formula  case  method  remark  result
bare Mo(110) slab  reaction MoCl5 → MoCl4* + Cl* at a full inhibitor layer of diethyl disulfide (bound by Et2S2 → 2 C2H5S*; 2.6 per nm²), less one molecule per cell,, 1.54 nm² cell, gas at 10 Pa  transition-state theory on rev-vdW-DF2//r²SCAN+rVV10  not checked against measurements; an unconfirmed saddle; the inhibitors move aside, over an unknown barrier; with estimated vibrations  activation energy for reaction out of the adsorbed state from the Arrhenius equation at 400 °C 0.13 eV; log10[k(400 °C)/s⁻¹] for the adsorbed precursor state reacting 12.3; log10 of the backward rate constant (s⁻¹) at 400 °C 11.4; log10(forward TOF / s⁻¹) at 400 °C, without the back reaction 4.1
β-Si₃N₄(0001) surface terminated with 6.0 OH nm⁻² and 6.0 NH nm⁻²  reaction O-H* + HfCl4 → O-HfCl3* + HCl at a full inhibitor layer of (dimethylamino)trimethylsilane (bound by SiMe3(NMe2) + H* → SiC3H9* + C2H7N; 2.0 per nm²), 1.50 nm² cell, gas at 10 Pa  transition-state theory on ωB97M-V//r²SCAN+rVV10  not checked against measurements; from a constrained structure, not a true saddle; the slab has a lower form; with estimated vibrations  activation energy for reaction out of the adsorbed state from the Arrhenius equation at 250 °C 1.09 eV; log10[k(250 °C)/s⁻¹] for the adsorbed precursor state reacting 1.1; log10 of the reactive sticking coefficient at 250 °C -12.6
bare Ru(0001) slab  reaction HfCp(NMe2)3 → C11H22HfN3* + H* (by C-H scission; HfCp(NMe2)3 = (cyclopentadienyl)tris(dimethylamido)hafnium) at a full inhibitor layer of trimethylamine (bound by NMe3 → C3H8N* + ½ H2; 3.2 per nm²), less one molecule per cell,, 1.57 nm² cell, gas at 10 Pa  transition-state theory on rev-vdW-DF2//r²SCAN+rVV10  not checked against measurements; with estimated vibrations  activation energy for reaction out of the adsorbed state from the Arrhenius equation at 250 °C 0.35 eV; log10[k(250 °C)/s⁻¹] for the adsorbed precursor state reacting 5.0; log10 of the backward rate constant (s⁻¹) at 250 °C 7.6; log10 of the reactive sticking coefficient at 250 °C -6.7
amorphous SiO₂ surface bearing 4.1 OH groups per nm²  reaction O-H* + MoO2Cl2 → O-MoO2Cl* + HCl at a full inhibitor layer of acetic acid (bound by AcOH + OH* → C2H3O2* + H2O; 3.4 per nm²), less one molecule per cell,, 1.45 nm² cell, gas at 10 Pa  transition-state theory on ωB97M-V//r²SCAN+rVV10  not checked against measurements; an unconfirmed saddle; one patch of a glass that a learned potential made; the slab has a lower form; with estimated vibrations  activation energy for reaction out of the adsorbed state from the Arrhenius equation at 400 °C 0.86 eV; log10[k(400 °C)/s⁻¹] for the adsorbed precursor state reacting 6.8; log10 of the backward rate constant (s⁻¹) at 400 °C 10.1; log10 of the reactive sticking coefficient at 400 °C -4.4